First-principles data

alpha-Al$_2$O$_3$ in R$\bar{3}$c, molybdenum in an interstitial position, charge +1, spin 1/2, about Ci symmetry, nucleus: Al with 6 O at 1.83 to 2.00 Å, 2.85 Å from the atom with the most spin, mean of 2 alike / PBEsol on HSE06 geometries (remark: the isotropic part lacks core polarization) / isotropic ²⁷Al hyperfine coupling a 8.40 MHz / axial ²⁷Al hyperfine coupling b (A∥ = a + 2b) 0.63 MHz
wurtzite AlN, iron on the aluminum site, charge -1, spin 2, about Cs symmetry, nucleus: Al with 4 N at 1.86 to 1.90 Å, 3.05 Å from the atom with the most spin / DD-PBE0 on HSE06 geometries (remark: the isotropic part lacks core polarization) / isotropic ²⁷Al hyperfine coupling a 3.16 MHz / axial ²⁷Al hyperfine coupling b (A∥ = a + 2b) 0.70 MHz